Calculated properties

An O atom (bonded to 2 In, 1 Ga and 1 Zn; to 2 In and 1 Ga without the defect; 3.14 Å from the defect) at an O vacancy (charge +2; the missing O was bonded to 1 Ga and 2 Zn; nearest metals Ga at 2.0 Å, Ga at 3.0 Å, Zn at 3.0 Å, Zn at 3.0 Å and Ga at 3.1 Å) in a-InGaZnO4 obtained at a quenching rate of 270 K ps⁻¹ was studied in LAK on r2SCAN geometries (remark: such values missed their lab check; a learned potential made the glass; includes a lasting rearrangement of the glass), where its ¹⁷O quadrupole coupling C_Q (eQV_zz/h) equals -2.91 MHz.
An O atom (bonded to 3 In and 1 Zn; 3.05 Å from the defect) at interstitial H (charge -1; as a hydroxyl; nearest metals Zn at 2.3 Å, Zn at 2.4 Å, Zn at 2.5 Å, In at 2.5 Å and Zn at 2.7 Å) in amorphous In-Ga-Zn oxide (In:Ga:Zn = 2:1:3) was studied in LAK on r2SCAN geometries (remark: such values missed their lab check; a learned potential made the glass; it may ionize in a larger cell; metals trap two of the electrons, and in HSE06 such forms are almost never as stable as charge +1; includes a lasting rearrangement of the glass), where its ¹⁷O quadrupole coupling C_Q (eQV_zz/h) equals 1.83 MHz.
Within HSE06 on r2SCAN geometries, an O atom (bonded to 2 In, 1 Ga and 1 Zn; 3.00 Å from the defect) at interstitial H (charge -1; as H on metal; nearest metals Zn at 1.8 Å, In at 2.0 Å, In at 2.1 Å, Zn at 3.2 Å and In at 3.3 Å) in In-Ga-Zn oxide (amorphous, 10:1:1 metal atomic ratio) (remark: such values missed their lab check; a learned potential made the glass; usually not the lowest form at this charge; the sign means little, as η is near 1) is found to have a ¹⁷O quadrupole coupling C_Q (eQV_zz/h) of 2.72 MHz.
An O atom (bonded to 1 In and 3 Zn; 3.90 Å from the defect) at interstitial H (charge -1; as a hydroxyl; nearest metals Zn at 2.4 Å, Zn at 2.5 Å, Ga at 2.5 Å, Ga at 2.8 Å and In at 3.2 Å) in amorphous In-Ga-Zn oxide (In:Ga:Zn = 1:1:4) was studied in LAK on r2SCAN geometries (remark: such values missed their lab check; a learned potential made the glass; it may ionize in a larger cell; metals trap two of the electrons, and in HSE06 such forms are almost never as stable as charge +1; includes a lasting rearrangement of the glass), where its ¹⁷O quadrupole coupling C_Q (eQV_zz/h) equals -3.05 MHz.